Simulation summary

| crystal | space group | system | theory | result |
|---|---|---|---|---|
| MgZn2Al2Te6 | C2 | - | r2SCAN+rVV10 | heat of formation -0.62 eV per atom |
| monoclinic Cu₃Al₄O₈(001) | P2₁/c, no. 14 | - | r2SCAN+U | surface energy 1.57 J m-2 |
| LiHgBO3 | C2/c | - | a fit to the RPA's screening (on r2SCAN's bands) | inverse range of the dielectric screening 1.35 Å⁻¹ |
| cubic Ag₃Ge₅P₆ | I4̄3m, no. 217 | - | DD-RSH-CAM with spin-orbit coupling | theoretical DD-RSH-CAM minimum direct gap minus fundamental gap 0.06 eV |
| orthorhombic Lu₂O₂Te | Amm2, no. 38 | - | r²SCAN | total (electronic + ionic) dielectric constant ε0 for screening of a point charge 15.6 |
| bismite (bismuth sesquioxide) | - | - | r2SCAN+rVV10 | net spin moment 0.00 μB/atom |
| triclinic Sb(SeO₃)F₃ | P1̄, no. 2 | - | vdW-DF-cx | heat of formation -1.54 eV per atom |
| triclinic W₄(N₂H)(N₃)₂₃ | P1, no. 1 | - | HSE06+D3 | theoretical energy gap 1.77 eV |
| monoclinic Sr₅H₂Si₂O₈ | P2₁/c, no. 14 | - | HSE06 | theoretical direct gap Eg^dir 5.31 eV; theoretical SOC-corrected band gap 5.31 eV; D_calc 3.66 g cm⁻³; E_hull (compound itself excluded from the hull) 21 meV per atom |
| cubic Ag₂AuAl | F4̄3m, no. 216 | - | r²SCAN | D_calc 10.95 g cm⁻³; E_hull (compound itself excluded from the hull) 84 meV per atom; energy of cohesion 3.32 eV per atom; N(EF) 0.25 per eV per atom |
| orthorhombic Y₂SiPoO₄ | Pbcm, no. 57 | - | r²SCAN | D_calc 6.60 g cm⁻³; E_hull (compound itself excluded from the hull) 53 meV per atom; energy of cohesion 6.37 eV per atom |
| tetragonal Pd₃Te | I4̄, no. 82 | - | r²SCAN | shear modulus of elasticity 12 GPa; modulus of elasticity 34 GPa |
| monoclinic Bi₂In₄S₉ | P2₁/m, no. 11 | - | DD-r2SCANH with spin-orbit coupling | DD-r²SCANH direct–fundamental gap difference Eg,dir − Eg 0.03 eV |
| rhombohedral Hg₂In₈SnSe₃S₁₃ | R3m, no. 160 | - | HSE06 | theoretical direct gap Eg^dir 0.96 eV |
| LuCuO2 | R-3m | - | r2SCAN's bands and phonons, by Fröhlich's formula | Fröhlich α (electron or hole, whichever is larger) with r2SCAN phonons 4.8 |
| rhombohedral CsHf₅Zr₂N₈ | R3̄m, no. 166 | - | r²SCAN | shear modulus of elasticity 109 GPa; modulus of elasticity 276 GPa |
| tetragonal CsSc₁₆N₁₆ | I4̄2m, no. 121 | - | r²SCAN | net spin moment 0.00 μB/atom |
| orthorhombic GdHfTaO₆ | Pna2₁, no. 33 | - | HSE06 | theoretical energy gap 5.99 eV |
| orthorhombic K₂Pt₂Te | Fmmm, no. 69 | - | r2SCAN+rVV10 | D_calc 7.13 g cm⁻³; E_hull (compound itself excluded from the hull) 375 meV per atom; energy of cohesion 3.67 eV per atom; N(EF) 0.16 per eV per atom |
| Co4Ge3As | Pmn21 | (210) surface | r²SCAN | r²SCAN adsorption energy of H -0.40 eV; r²SCAN adsorption energy of S -1.10 eV; r²SCAN adsorption energy difference ΔE_H* − ΔE_S* 0.70 eV |
| cubic ordered Sn₀.₁₂₅Ge₀.₅Si₀.₃₇₅(100) | P4̄3m, no. 215 | - | r²SCAN | VBM depth below vacuum 4.86 eV |
| orthorhombic strontium tin oxide | Pnma, no. 62 | - | the study of doping limits (r2SCAN, against HSE06's band edges) | Fermi-level limit for hole doping, measured upward from the top of the valence band 0.83 eV; n-type pinning energy below the CBM -1.04 eV |
| Ni7Pd | Fm-3m | (111) surface | r²SCAN | surface energy 1.93 J m-2 |
| hexagonal Mg₃BeGa₅ | P6̄2m, no. 189 | - | r²SCAN | average volume per atom 17.0 Å³ per atom |
| defect chalcopyrite cadmium aluminum selenide | I4̄, no. 82 | substitutional Be on the Al site (Be_{Al}) | the study of a defect (r2SCAN+rVV10, against HSE06's band edges, with one trapped carrier's self-interaction removed) | defect formation energy for a midgap Fermi level, minimized over the allowed atomic chemical potentials 0.44 eV |
| NaCl-type lanthanum monoxide | - | - | r²SCAN | shear modulus of elasticity 66 GPa; modulus of elasticity 170 GPa |
| tetragonal Mg₂Ir₅ZnB₂ | P4/mbm, no. 127 | - | r²SCAN | net spin moment 0.00 μB/atom |
| rhombohedral Ba₂LaCu₄Au | R3̄m, no. 166 | - | r²SCAN | theoretical energy gap 0.00 eV |
| monoclinic PbTiO₄ | P2/c, no. 13 | - | r2SCAN+rVV10 | net spin moment 0.00 μB/atom |
| monoclinic La₄GaTe₃ | P2/c, no. 13 | - | r2SCAN+rVV10 | shear modulus of elasticity 30 GPa; modulus of elasticity 75 GPa |
| tetragonal IrPd₂Al₂Pb | P4/nmm, no. 129 | - | r²SCAN | net spin moment 0.00 μB/atom |
| tetragonal Sr₂CoScPO₃ | P4/nmm, no. 129 | - | r²SCAN | D_calc 4.83 g cm⁻³; E_hull (compound itself excluded from the hull) -1 meV per atom; energy of cohesion 5.64 eV per atom; N(EF) 0.11 per eV per atom |